orthorhombic ordered Cs0.5Rb0.5O [Aem2] (C2 site ordering, fraction of unlike pairs = 50%) was studied in TPSS (remark: doubtful: it includes the strain energy of another functional's geometry), where its energy relative to the C2/c ordering equals -0.151 meV atom⁻¹.